Q: What does r²SCAN+rVV10 give for the reaction O-H* + SnCl4 → O-SnCl3* + HCl on methyl-functionalized amorphous SiO2 (model of SiOCH) with 2.8 Si-CH3/nm² and 1.4 OH/nm² (A = 1.45 nm² per cell) (remark: one patch of a glass that a learned potential made; the slab may have a lower form)?
A: The transition-state Bader charge of the reacting O atom is -1.45 e, the transition-state Bader charge of the reacting H atom is 0.51 e, the transition-state Bader charge of the reacting Sn atom is 2.20 e and the transition-state Bader charge of the reacting Cl atom is -0.54 e.